Simulation summary

HCl-mediated Y–O bond scission in the Y2O3 model cluster YCl2(H2O)-OY(OH)2(H2O) in water, with 3 extra waters treated explicitly, 1 mol L⁻¹ preassembled etchant, metal first coordinates the incoming group / ωB97M-V/C-PCM//B3LYP-D4 (remark: this method missed its lab check; the change with temperature is unreliable; the metal has fewer neighbors than in many solids, so may react far more easily than its film; the metal may hold too few waters; ωB97M-V's barriers on metals are below measured ones; forms with a further bridge, which can be much lower, were left out) / log10(k_Eyring/s⁻¹) per bond at 80 °C with 1 mol/L pre-associated etchant -3.6
Si–N bond-breaking reaction between HF and Si(NHSiH3)2F-NHSiH3 (silicon nitride in the cluster approximation) under aqueous conditions, 3 additional explicit water molecules, 1 M etchant, associative mechanism / ωB97M-V/C-PCM//B3LYP-D4 (remark: this method missed its lab check; the change with temperature is unreliable; ωB97M-V's Si-N barriers are far below those from measured etch rates) / base-10 logarithm of the per-bond Eyring rate in s⁻¹ at 80 °C and an etchant concentration of 1 mol L⁻¹ 3.0
the aqueous cleavage of the Ge-O bond of Ge(OGeH3)(OH)2-OGeH3 (a cluster model of GeO2) by HF, 3 further explicit waters, etchant at 1 mol/L, associative path / PBE0-D3(BJ)/SMD//B3LYP-D4 (remark: this method missed its lab check; the change with temperature is unreliable) / base-10 logarithm of the per-bond Eyring rate in s⁻¹ at 80 °C and an etchant concentration of 1 mol L⁻¹ 4.8
the aqueous cleavage of the In-P bond of In(OH)2(H2O)-PH2 (a cluster model of InP) by water, no further explicit waters, etchant at 1 mol/L, hydrolysis / ωB97M-V/C-PCM//B3LYP-D4 (remark: this method missed its lab check; the change with temperature is unreliable; a lower path may exist; the metal has fewer neighbors than in many solids, so may react far more easily than its film; the metal may hold too few waters; ωB97M-V's barriers on metals are below measured ones) / log10 of the reaction rate per bond in 1/s from the Eyring equation for pure water at 80 °C -7.8 / log10 of the reaction rate per bond in 1/s from the Eyring equation for pure water at 160 °C -4.8
aqueous-phase hydrolysis of the Si-N linkage by water in the Si(NH2)3-NHBH2 cluster representing SiBN, associative route in pure H₂O, 3 explicit waters in addition to the reactants / ωB97M-V/C-PCM//B3LYP-D4 (remark: this method missed its lab check; the change with temperature is unreliable; probably overstates the barrier, as another protonated group would leave first; ωB97M-V's Si-N barriers are far below those from measured etch rates) / log10 of the reaction rate per bond in 1/s from the Eyring equation for pure water at 80 °C -1.9 / log10 of the reaction rate per bond in 1/s from the Eyring equation for pure water at 160 °C -0.6
aqueous-phase attack of the HF2⁻ ion that cleaves the Si–N bond of Si(NHSiH3)2(NH2)-NH2 (a cluster representing silicon nitride), 3 additional explicit water molecules, 1 M etchant, associative mechanism / PBE0-D3(BJ)/SMD//B3LYP-D4 (remark: this method missed its lab check; the change with temperature is unreliable; ωB97M-V's Si-N barriers are far below those from measured etch rates) / base-10 logarithm of the per-bond Eyring rate in s⁻¹ at 80 °C and an etchant concentration of 1 mol L⁻¹ 5.6
wet-chemical scission of the organosilicate low-k model compound Si(OSiH3)3–CH3 at its Si–C bond by OH⁻ plus N(CH3)4⁺ in aqueous medium, microsolvated by 3 additional H2O, c(preassociated etchant) = 1 mol/L, associative path / LC-ωPBE-D3(BJ)/SMD//B3LYP-D4 (remark: this method missed its lab check; the change with temperature is unreliable) / log10(k_Eyring/s⁻¹) per bond at 80 °C with 1 mol/L pre-associated etchant -9.2
Si–O bond-breaking step in the wet etching of SiO2 (modeled by the Si(OH)F2-OSiH3 cluster) by aqueous HF with H3PO4, microsolvated by 3 additional H2O, c(preassociated etchant) = 1 mol/L, associative path / LC-ωPBE-D3(BJ)/SMD//B3LYP-D4 (remark: this method missed its lab check; the change with temperature is unreliable) / log10(k_Eyring/s⁻¹) per bond at 80 °C with 1 mol/L pre-associated etchant 4.4 / log10(k_Eyring/s⁻¹) per bond at 160 °C with 1 mol/L pre-associated etchant 4.0
Si-H bond cleavage in Si(SiH3)2(OH)-H (Si cluster model) by aqueous F⁻, 3 additional explicit water molecules, 1 M etchant, associative mechanism / LC-ωPBE-D3(BJ)/SMD//B3LYP-D4 (remark: this method missed its lab check; the change with temperature is unreliable) / base-10 logarithm of the per-bond Eyring rate in s⁻¹ at 80 °C and an etchant concentration of 1 mol L⁻¹ -2.4
the aqueous cleavage of the Si-Si bond of Si(GeH3)(SiH3)(OH)-SiH3 (a cluster model of SiGe) by water, 3 further explicit waters, in pure water, direct path with no adduct / LC-ωPBE-D3(BJ)/SMD//B3LYP-D4 (remark: this method missed its lab check; the change with temperature is unreliable) / log10 of the reaction rate per bond in 1/s from the Eyring equation for pure water at 80 °C -6.7 / log10 of the reaction rate per bond in 1/s from the Eyring equation for pure water at 160 °C -4.6
HF-mediated Hf–O bond scission in the HfO2 model cluster Hf(OH)3-OHf(OH)3 in water, extra explicit waters: 3, etchant: 1 M, path: new group binds to the metal first / PBE0-D3(BJ)/SMD//B3LYP-D4 (remark: this method missed its lab check; the change with temperature is unreliable; the metal has fewer neighbors than in many solids, so may react far more easily than its film; the metal may hold too few waters; ωB97M-V's barriers on metals are below measured ones; forms with a further bridge, which can be much lower, were left out) / base-10 logarithm of the per-bond Eyring rate in s⁻¹ at 80 °C and an etchant concentration of 1 mol L⁻¹ 5.3
HCl-mediated W–O bond scission in the WO3 model cluster WO2(OH)-OWO2OH in water, with 3 extra waters treated explicitly, 1 mol L⁻¹ preassembled etchant, metal first coordinates the incoming group / LC-ωPBE-D3(BJ)/SMD//B3LYP-D4 (remark: this method missed its lab check; the change with temperature is unreliable; rough, as its top isn't a saddle; the metal has fewer neighbors than in many solids, so may react far more easily than its film; the metal may hold too few waters; ωB97M-V's barriers on metals are below measured ones; forms with a further bridge, which can be much lower, were left out) / log10(k_Eyring/s⁻¹) per bond at 80 °C with 1 mol/L pre-associated etchant 4.9